Calculated properties

formula, case, functional, remark, relative energy of the identically strained bulk counterpart (unstrained monoclinic P21/c bulk taken as zero) [meV per cation]
vacuum-separated HfO2 (111) slab containing 5 cation planes and constructed from the non-centrosymmetric orthorhombic structure (space group Pca2_1), "polar axis along c, under +3% biaxial strain, clean surfaces", one-shot HSE06 on r²SCAN+rVV10 orbitals and geometries, not checked against measurements, 130.6
"free-standing ZrO2 slab (parent phase: non-polar orthorhombic Pbcn, orientation: (100), cation layers: 6)", "hkl for a 5.0 × 5.6 × 5.2 Å cell, ε_biax = +3%, bare", r²SCAN+rVV10, not checked against measurements, 159.0
vacuum-separated Hf0.5Zr0.5O2 (011) slab containing 8 cation planes and constructed from the non-centrosymmetric orthorhombic structure (space group Pca2_1), "polar axis c, Hf and Zr in alternate planes, at +3% biaxial strain, bare, faces named by its polarization as cut", HSE06 on r²SCAN+rVV10 geometries, not checked against measurements, 128.1